Within PBE0-D3(BJ), gaseous SbHMe2 is found to have a dipole moment of 0.78 D, a HOMO energy of -6.67 eV, a calculated HOMO-LUMO gap of 6.30 eV, a zero-point energy of 208.3 kJ/mol, a standard entropy at 298 K of 325 J/(mol K) and a harmonic wavenumber of the strongest infrared band of 1929 cm-1. Within ωB97M-V without VV10//ωB97X-D3(BJ), gaseous SnH(vinyl) (name: hydrido(vinyl)tin) is found to have a dipole moment of 0.76 D. gaseous AlF3(NHMe2) (name: (dimethylamine)trifluoroaluminium) was studied in ωB97M-V without VV10//ωB97X-D3(BJ), where its dipole moment equals 6.43 D. Within rev-vdW-DF2, gaseous Cu(C7H11N2)(C5H12Si) (C7H11N2 has SMILES CC([NH-])=CC1=NCCC1, C5H12Si has SMILES C=C[Si](C)(C)C) (from the crystal with space group P21/c, 4 formula units per primitive cell) is found to have a dipole moment of 0.55 D, a lowest harmonic wavenumber of 22 cm-1, a mean Cu-N bond length of 1.902 Å and a mean Cu-C bond length of 1.985 Å. Within ωB97X-D3(BJ), gaseous CH3N(CH3)Si(CH3)2SiCl2CH3 is found to have a dipole moment of 2.54 D. gaseous SnF2, the monomer of Sn2F4 (from the crystal with space group C2/c, 4 formula units per primitive cell) was studied in rev-vdW-DF2, where its dipole moment equals 3.89 D and its lowest harmonic wavenumber equals 178 cm-1. gaseous Al(C3H9As)Br3 (C3H9As has SMILES C[As](C)C) (from the crystal with space group P21/m, 2 formula units per primitive cell, hypothetical packing copied from the Ga analogue) was studied in rev-vdW-DF2, where its dipole moment equals 7.23 D, its lowest harmonic wavenumber equals 20 cm-1, its mean Al-Br bond length equals 2.292 Å and its mean Al-As bond length equals 2.512 Å. Within ωB97X-D3(BJ), gaseous Ir(cyclo[C(CH2CH2)CHCHCHCH])(cod) (cod: 1,5-cyclooctadiene) is found to have a dipole moment of 1.15 D. gaseous Se(NH2)2 (name: diamidoselenium) was studied in ωB97M-V without VV10//ωB97X-D3(BJ), where its dipole moment equals 2.55 D. gaseous Al(N(CH3)2)I2 was studied in ωB97X-D3(BJ), where its dipole moment equals 2.12 D. Within PBE0-D3(BJ), gaseous SbCl2(NHtBu) is found to have a dipole moment of 3.56 D, a HOMO energy of -7.31 eV, a calculated HOMO-LUMO gap of 5.81 eV, a zero-point energy of 368.3 kJ/mol, a standard entropy at 298 K of 453 J/(mol K) and a harmonic wavenumber of the strongest infrared band of 1254 cm-1. a pair of neutral O and Xe atoms in vacuum (lowest electronic state found, positive if the Xe end is positive) was studied in scalar-relativistic r2SCAN, where its dipole moment (0.2 Å apart) equals 3.65 D, its dipole moment (0.25 Å apart) equals 3.11 D, its dipole moment (0.3 Å apart) equals 4.93 D, its dipole moment (0.35 Å apart) equals 3.58 D, its dipole moment (0.4 Å apart) equals 3.07 D and its dipole moment (0.45 Å apart) equals 3.13 D. Within PBE0-D3(BJ), gaseous AlMe3(PMe3) is found to have a dipole moment of 5.34 D, a HOMO energy of -6.70 eV, a calculated HOMO-LUMO gap of 6.22 eV, a zero-point energy of 578.7 kJ/mol, a standard entropy at 298 K of 513 J/(mol K) and a harmonic wavenumber of the strongest infrared band of 708 cm-1. gaseous PtO (name: platinum monoxide) was studied in ωB97M-V without VV10//ωB97X-D3(BJ), where its dipole moment equals 3.12 D. Within scalar-relativistic r2SCAN, a pair of neutral Mo and Sb atoms in vacuum (lowest electronic state found, positive if the Sb end is positive) is found to have a dipole moment (1.4 Å apart) of 0.79 D, a dipole moment (1.5 Å apart) of 0.39 D, a dipole moment (1.6 Å apart) of -0.66 D, a dipole moment (1.8 Å apart) of -1.85 D, a dipole moment (2 Å apart) of -2.52 D and a dipole moment (2.2 Å apart) of -2.96 D. gaseous TaClBr (name: bromochlorotantalum) was studied in ωB97M-V without VV10//ωB97X-D3(BJ) (remark: a ground state's spin is unsure), where its dipole moment equals 0.04 D. Within ωB97M-V without VV10//ωB97X-D3(BJ), gaseous InH(NH2) (name: amidohydridoindium) is found to have a dipole moment of 0.68 D. an isolated pair of neutral Nb and Pd atoms (lowest electronic state found, positive if the Pd end is positive) was studied in scalar-relativistic r2SCAN, where its dipole moment (1.3 Å apart) equals -1.00 D, its dipole moment (1.4 Å apart) equals -1.25 D, its dipole moment (1.5 Å apart) equals -1.44 D, its dipole moment (1.6 Å apart) equals -1.62 D, its dipole moment (1.8 Å apart) equals -2.00 D and its dipole moment (2 Å apart) equals -2.18 D. a pair of neutral Rb and Ag atoms in vacuum (lowest electronic state found, positive if the Ag end is positive) was studied in scalar-relativistic r2SCAN, where its dipole moment (1.3 Å apart) equals -5.16 D, its dipole moment (1.4 Å apart) equals -5.52 D, its dipole moment (1.5 Å apart) equals -5.76 D, its dipole moment (1.6 Å apart) equals -5.93 D, its dipole moment (1.8 Å apart) equals -6.15 D and its dipole moment (2 Å apart) equals -6.40 D. Within PBE0-D3(BJ), gaseous GeH2I2 is found to have a dipole moment of 1.32 D, a HOMO energy of -7.67 eV, a calculated HOMO-LUMO gap of 5.62 eV, a zero-point energy of 45.1 kJ/mol, a standard entropy at 298 K of 338 J/(mol K) and a harmonic wavenumber of the strongest infrared band of 720 cm-1. gaseous Ta(SiMe3)F4 (name: tetrafluoro(trimethylsilyl)tantalum) was studied in ωB97M-V without VV10//ωB97X-D3(BJ), where its dipole moment equals 2.20 D. Within ωB97M-V without VV10//ωB97X-D3(BJ), gaseous IrS (name: iridium monosulfide) is found to have a dipole moment of 2.61 D. Within scalar-relativistic r2SCAN, a pair of neutral Si and Os atoms in vacuum (lowest electronic state found, positive if the Os end is positive) is found to have a dipole moment (1.2 Å apart) of 1.64 D, a dipole moment (1.3 Å apart) of 0.15 D, a dipole moment (1.4 Å apart) of -0.80 D, a dipole moment (1.5 Å apart) of -0.25 D, a dipole moment (1.6 Å apart) of 0.32 D and a dipole moment (1.8 Å apart) of 0.80 D. a pair of neutral S and Xe atoms in vacuum (lowest electronic state found, positive if the Xe end is positive) was studied in scalar-relativistic r2SCAN, where its dipole moment (1.2 Å apart) equals 0.14 D, its dipole moment (1.3 Å apart) equals 0.42 D, its dipole moment (1.4 Å apart) equals 0.86 D, its dipole moment (1.5 Å apart) equals 1.35 D, its dipole moment (1.6 Å apart) equals 1.85 D and its dipole moment (1.8 Å apart) equals 2.71 D. Within scalar-relativistic r2SCAN, a pair of neutral O and Ga atoms in vacuum (lowest electronic state found, positive if the Ga end is positive) is found to have a dipole moment (1.5 Å apart) of 3.18 D. Within PBE0-D3(BJ), gaseous [InMe2I]2 is found to have a dipole moment of 0.03 D, a HOMO energy of -7.13 eV, a calculated HOMO-LUMO gap of 6.37 eV, a zero-point energy of 378.8 kJ/mol, a standard entropy at 298 K of 595 J/(mol K) and a harmonic wavenumber of the strongest infrared band of 749 cm-1. Within PBE0-D3(BJ), gaseous BCl3(NH2Me) is found to have a dipole moment of 6.28 D, a HOMO energy of -8.01 eV, a calculated HOMO-LUMO gap of 7.18 eV, a zero-point energy of 203.3 kJ/mol, a standard entropy at 298 K of 366 J/(mol K) and a harmonic wavenumber of the strongest infrared band of 869 cm-1. Within scalar-relativistic r2SCAN, an isolated pair of neutral Cs and Pt atoms (lowest electronic state found, positive if the Pt end is positive) is found to have a dipole moment (0.9 Å apart) of 0.34 D, a dipole moment (1 Å apart) of -1.20 D, a dipole moment (1.1 Å apart) of -2.47 D, a dipole moment (1.2 Å apart) of -3.11 D, a dipole moment (1.3 Å apart) of -3.35 D and a dipole moment (1.4 Å apart) of -3.50 D. Within scalar-relativistic r2SCAN, a pair of neutral Cl and Xe atoms in vacuum (lowest electronic state found, positive if the Xe end is positive) is found to have a dipole moment (0.6 Å apart) of -1.10 D, a dipole moment (0.7 Å apart) of 1.05 D, a dipole moment (0.8 Å apart) of 2.13 D, a dipole moment (0.9 Å apart) of 0.04 D, a dipole moment (1 Å apart) of -0.45 D and a dipole moment (1.1 Å apart) of -0.69 D. Within ωB97M-V without VV10//ωB97X-D3(BJ), gaseous MnCpF (name: (cyclopentadienyl)fluoromanganese) is found to have a dipole moment of 2.77 D. gaseous NiPr2 (name: diisopropylaminyl radical) was studied in ωB97M-V without VV10//ωB97X-D3(BJ), where its dipole moment equals 1.52 D. Within scalar-relativistic r2SCAN, a pair of neutral Be and Ir atoms in vacuum (lowest electronic state found, positive if the Ir end is positive) is found to have a dipole moment (1 Å apart) of -1.37 D, a dipole moment (1.1 Å apart) of -0.48 D, a dipole moment (1.2 Å apart) of -0.90 D, a dipole moment (1.3 Å apart) of -0.55 D, a dipole moment (1.4 Å apart) of -0.42 D and a dipole moment (1.5 Å apart) of -0.38 D.